Compound, Space group, Method, E_form [eV per atom]
Tl2SrCl4, P4122, r2SCAN+rVV10, -1.88
BaSrNiF6, P-31c, r2SCAN+U, -3.49
Sr2MgPt2Sn3, Cm, r²SCAN, -0.81
Tl2NbCl6, I4/mmm, r2SCAN+rVV10, -1.49
ScZrCu3, C2/m, r²SCAN, -0.12
CsSrYBr6, P-31c, r2SCAN+rVV10, -2.20
Ag3PbCl8, Cm, r2SCAN+rVV10, -0.74
Y-Ti compound YTi2, "Cmcm, No. 63", r²SCAN, 0.14
La2FeGa10, I4/mmm, r²SCAN, -0.46
Sr2Au3Al4Sb (strontium gold aluminum antimonide), "P-4m2, No. 115", r²SCAN, -0.62
Fe-Ni-Pd compound Fe2Ni5Pd5, "C2/m, No. 12", r²SCAN, -0.07
MoNi4Rh, F-43m, r²SCAN, -0.05